{"compound": "NaTlS", "space_group": "P4/nmm", "method": "r²SCAN+rVV10", "largest principal effective mass of holes [m_0]": 1.05, "energy separation between the highest and second-highest valence bands at the VBM k-point [eV]": 0.21, "minimum CB to CB+1 separation ΔE_min around the CBM [eV]": 0.35, "closest approach in energy of the top valence band to the next lower band around the VBM [eV]": 0.00, "heavier-carrier mean m* [m_0]": 1.01}